DFT results

Q: What does r2SCAN give for the 193Ir Mössbauer effect in tetragonal Nb4MoIr5 (P4/mmm, No. 123)?
A: The site-averaged isomer shift δ_IS (rel. to Ir metal) is 1.08 mm/s.

Q: What does r2SCAN give for the 193Ir Mössbauer effect in tetragonal LaIr3P (I4mm, No. 107)?
A: The site-averaged isomer shift δ_IS (rel. to Ir metal) is 0.27 mm/s.